DFT results

tetragonal FeMnCo2 in P4/mmm; DFT-LDA (remark: doubtful: it includes the strain energy of another functional's geometry); energy of mixing from CoFe and CoMn in the Pm-3m structure -11.44 meV/atom